Calculated properties

When Y on the La site neighboring H at an interstitial site in hexagonal lanthanum sesquioxide (net charge +1 e) is calculated with r²SCAN (remark: such values missed their lab check), the defect-induced change in the 1s binding energy of one oxygen atom 1.7 Å from the center of the defect (initial-state model, relative to the perfect crystal) is 0.20 eV, the defect-induced change in the 1s binding energy of one oxygen atom 1.9 Å from the center of the defect (initial-state model, relative to the perfect crystal) is 1.76 eV, the defect-induced change in the 1s binding energy of one oxygen atom 2.2 Å from the center of the defect (initial-state model, relative to the perfect crystal) is 0.06 eV, the defect-induced change in the 1s binding energy of one oxygen atom 2.7 Å from the center of the defect (initial-state model, relative to the perfect crystal) is 0.09 eV, the initial-state O 1s core-level binding-energy shift relative to the perfect crystal, averaged over 2 atoms 2.9 Å from the defect center is 0.12 eV and the defect-induced change in the 1s binding energy of one oxygen atom 3.4 Å from the center of the defect (initial-state model, relative to the perfect crystal) is 0.13 eV.
When the etch step *NH2 + *NH → *N + NH3(g) (NH3 forming from NH2 and a neighbouring NH; once the site has reacted with 3 HBr) on bare GaN(10-10) slab (in-plane cell area of 0.99 nm²) is calculated with transition-state theory on rev-vdW-DF2//r²SCAN+rVV10 (remark: not checked against measurements; the initial surface may have a lower form; the products lie above the transition state), the log₁₀ k at 25 °C (barrier crossing, k in s⁻¹) is -34.9, the log₁₀ k at 250 °C (barrier crossing, k in s⁻¹) is -13.9 and the log₁₀ k at 600 °C (barrier crossing, k in s⁻¹) is -2.7.
When the reaction O-WCl3(OH)* + H2O → O-WCl2(OH)2* + HCl (co-reactant's ligand exchange; following O-H* + WCl5 → O-WCl4* + HCl and then O-WCl4* + H2O → O-WCl3(OH)* + HCl; the grafted W is bonded to one O and one OH of the surface) on α-cristobalite SiO2(101) with 4.9 single silanols per nm² (1.63 nm² cell) is calculated with transition-state theory on ωB97M-V//r²SCAN+rVV10 (remark: r2SCAN+rVV10 missed its lab check on barriers; a higher saddle may lie on the way; a lower path may exist; the products lie above the transition state), the log10 of the reaction rate per free site in s⁻¹ from the gas at 1 Torr and 300 °C is 2.4, the log10 of the reaction rate per free site in s⁻¹ from the gas at 1 Torr and 400 °C is 2.4, the log10 k_ads→TS (k in s⁻¹) at 100 °C is -1.9, the log10 k_ads→TS (k in s⁻¹) at 200 °C is 1.1, the log10 k_ads→TS (k in s⁻¹) at 300 °C is 3.1 and the log10 k_ads→TS (k in s⁻¹) at 400 °C is 4.4.
We ran r²SCAN+rVV10 on the band of the antisymmetric Rh-N stretch of NH2 bonded to two Rh (2 modes per cell) at the reacting site after the step N2H4 → NH2* + NH2* (N2H4 dissociates at its N-N bond) on uncovered (111) face of rhodium (simulation cell of 1.0 nm²) (remark: the product may have lower forms) and found that its average length of the stretching bonds is 2.059 angstrom and its interatomic force constant along the bond axis, from the Cartesian Hessian is 7.7 eV/Å².
We ran r²SCAN+rVV10 on an originally bare rutile-type GeO2(110) slab with 0.9 O nm⁻² removed and 2 F added in place of each (cell area 1.07 nm²) (remark: from a provisional projection; sensitive to the slab's thickness) and found that its mean ICOHP of the intact Ge–O back bonds before modification, for surface Ge bonded to 1 F of the added atoms is -5.55 eV and its mean ICOHP of remaining germanium–oxygen back bonds after the modification at surface Ge attached to 1 added F is -5.73 eV.
When a bilayer of α-In2Se3-type Ga2Te3 (fourfold side up) on α-In2Se3-type Ga2Te3 (fourfold side down) in AbBcA BcAaB stacking (stacking order: bottom → top, anions: uppercase) is calculated with optB86b-vdW (remark: not checked against measurements; rough, as the gap is nearly or fully closed; a layer's own planes slip at some shifts, so it may keep its form only by symmetry; sensitive to the choice of valence shells), the interlayer separation measured between the facing planes of atoms is 3.009 angstrom.
We ran r²SCAN on an O vacancy holding one H (charge 0; as H on metal; the missing O was bonded to 3 In and 1 Ga; nearest metals Ga at 1.7 Å, In at 2.2 Å, In at 2.7 Å, In at 2.8 Å and Ga at 3.5 Å) in amorphous In-Ga oxide (In:Ga = 1:1) (remark: not checked against measurements; a learned potential made the glass; this form is never the stable one in HSE06) and found that its rms EPR linewidth ΔB_rms (whole pattern, In, Ga and H hyperfine structure) is 114.3 mT, its rms EPR linewidth ΔB_rms (whole pattern, In, Ga and H hyperfine structure, top-contributing nucleus left out) is 74.0 mT and its participation ratio (PR) of the spin density as a fraction of a roughly 180-atom cell is 0.037.
We ran r²SCAN+rVV10 on r²SCAN geometries on one impact of a neutral 25 eV Ar atom on Si(111), with one H on each top Si atom, after 7.8 exchanges per nm² of H for Br (incident along the normal, aimed at a point 0.1 Å from the highest Si atom, on a line that passes 0.10 Å from Br 2.2 Å above the top and 0.10 Å from Si at the top, slab at 0 K) (remark: not checked against measurements; one trajectory, not a mean) and found that its E(relaxed slab) + E(departed species at rest) − E(initial slab) − E(free projectile) is 7.01 eV.
When La-doped β-Ga2O3 (C2/m, 1.67% of Ga sites substituted, 6.3×10²⁰ cm⁻³) (neutral dopant in a periodic supercell, site coordinated by 6 O, undoped r2SCAN lattice parameters, without SOC) is calculated with r²SCAN (remark: the same calculation in HSE06 missed its lab check; other states lie between the host-like edges), the theoretical doping-induced band gap change between the host-like band edges is 0.072 eV.
When a Ga atom (bonded to 4 O; to 5 O without the defect; 3.93 Å from the defect) at interstitial H (charge -1; as H on metal; nearest metals In at 1.8 Å, Zn at 1.9 Å, Ga at 2.3 Å, In at 2.6 Å and In at 3.5 Å) in amorphous indium gallium zinc oxide with an atomic ratio of In:Ga:Zn = 2:3:1 is calculated with LAK on r²SCAN geometries (remark: such values missed their lab check; a learned potential made the glass; usually not the lowest form at this charge; includes a lasting rearrangement of the glass), the C_Q (e²qQ/h) of ⁷¹Ga is 20.2 MHz.
When an O atom (neighbours Ga at 1.87 Å (which has 5 O), Ga at 1.93 Å (5 O), Ga at 1.95 Å (5 O)) in amorphous Ga-Zn oxide (Ga:Zn = 5:1) (defect-free, quenched sample 3, 1 eV broadening, energy scale calibrated to ZnO's measured peak) is calculated with r²SCAN with half a core hole (remark: not checked against measurements; a learned potential made the glass), the σ_peak (O K-edge absorption, 1st of 5 peaks) is 1.11 Mb, the O K-edge XANES peak height (absolute cross section, 2nd of 5 peaks) is 0.81 Mb, the O K-edge XANES peak cross-section (peak 3 of 5) is 0.80 Mb, the peak absorption cross section σ_peak at the oxygen K edge (4th peak out of 5) is 0.78 Mb and the peak absorption cross section σ_peak at the oxygen K edge (5th peak out of 5) is 0.50 Mb.
We ran r²SCAN on Ru on the Si site in nickel disilicide [No. 225] (remark: not checked against measurements) and found that its solution energy of Ru relative to bulk Ru and bulk Si is -0.34 eV.